When initially bare monoclinic WO3(001), after replacing 5.5 O per nm² by 2 Cl each (1.08 nm² cell) is calculated with r2SCAN+rVV10 (remark: a rebuilt layer, which a real surface needn't reach), the mean Bader charge (added Cl bonded to 1 W) is -0.46 e and the mean Cl-W bond length (added Cl bonded to 1 W) is 2.290 Å.

We ran r2SCAN+rVV10 on F-exchanged Ge(111):H (one H per top Ge atom) with 4.8 H per nm² converted to F (1.25 nm² supercell) and found that its mean Bader charge (added F bonded to 1 Ge) is -0.70 e and its mean F-Ge bond length (added F bonded to 1 Ge) is 1.748 Å.

When 4H-SiC(0001) with each top Si singly capped by H, 1.0 H per nm² of which are replaced by Br (0.98 nm² supercell) is calculated with r2SCAN+rVV10 (remark: on the hexagonally stacked one of this polytype's two terraces), the mean Bader charge (added Br bonded to 1 Si) is -0.71 e and the mean Br-Si bond length (added Br bonded to 1 Si) is 2.246 Å.

We ran r2SCAN+rVV10 on AlN(10-10), with one OH on each top Al and one H on each top N, after replacing 2.2 OH per nm² by Br (0.93 nm² cell) (remark: the starting surface has a lower form) and found that its mean Bader charge (added Br bonded to 1 Al) is -0.79 e and its mean Br-Al bond length (added Br bonded to 1 Al) is 2.319 Å.